Task: estimate the r2SCAN with a full core hole result for a random O atom in amorphous InGaZnO_x (In/Ga/Zn molar ratio 1/1/4) (pristine) (remark: such values missed their lab check; a learned potential made the glass).
Answer: O K-edge onset for O bonded to 1 In + 1 Ga + 1 Zn (σ = 0.25 Mb, 1 eV broadening, calibrated to expt. ZnO peak, avg. of 4 sites) 531.83 eV, O K-edge absorption onset averaged over the 4 sites bonded to 1 In and 3 Zn (0.25 Mb threshold, 1 eV broadening, calibrated to the measured ZnO peak) 532.05 eV, ⟨E_onset⟩ of the O K edge (mean of 4 sites coordinated to 4 Zn, σ_abs = 0.25 Mb, broadening 1 eV, aligned to exp. ZnO peak) 532.20 eV, center of gravity of the O K-edge absorption from 528 to 548 eV (mean of 32 sites, 1 eV broadening, energy scale calibrated to the measured ZnO peak) 538.55 eV, centroid energy E_c of the O K-edge X-ray absorption spectrum (integration window 528–548 eV, 1 eV broadening, measured ZnO peak as energy calibrant, smallest value for 32 sites) 537.55 eV and spectral centre of mass of the O K-edge absorption (528 to 548 eV, 1 eV smearing, calibrated using the measured peak of ZnO, maximum among 32 sites) 539.00 eV